Computed values

the reaction SiCl3CH3* → SiCl2CH3* + Cl* on Si/Ti-terminated Ti5Si3(0001) was studied in harmonic transition-state theory on rev-vdW-DF2 (remark: this method missed its lab check on barriers; the program warned about an electronic state; no saddle was found on the path), where its log10 of the backward rate constant in s⁻¹ (300 °C, per site at unit coverages) equals -16.3 and its log10 of the reaction probability per collision from the gas (300 °C) equals 0.0. Within harmonic transition-state theory on RPBE//rev-vdW-DF2, SiI3(ads) → SiI2(ads) + I(ads) on HfSi(210) (Si termination, b < c < a setting) (remark: further bonds break past the saddle) is found to have a log10 of the backward rate constant in s⁻¹ (300 °C, per site at unit coverages) of 7.8. Within harmonic transition-state theory on RPBE//rev-vdW-DF2, the reaction RhCp(CO)2* + O* → Rh(CO)2* + cyclo[CH(O)CHCHCHCH]* on Rh(100) (remark: the path's real top is probably higher; only an estimate, as no saddle converged) is found to have a log10 of the backward rate constant in s⁻¹ (300 °C, per site at unit coverages) of 0.9. the reaction Ru(cymene)* + O* → Ru(cyclo[C(C(CH3)2)CHCHC(CH3)CHCH])* + OH* on Ru(10-11) (cymene: p-cymene) was studied in harmonic transition-state theory on optB88-vdW//rev-vdW-DF2 (remark: the same calculation in rev-vdW-DF2 missed its lab check on barriers; an adsorbate's ring lies on the surface, and has nearly left its metal; the barrier may be too low, as DFT didn't follow the whole path), where its log10 of the backward rate constant in s⁻¹ (300 °C, per site at unit coverages) equals 2.0.